Simulation summary

## Rb₂PbF₆ (P-3m1)
r2SCAN0, of the electrons alone, at long wavelengths results
double refraction: 0.020
index of refraction: 1.460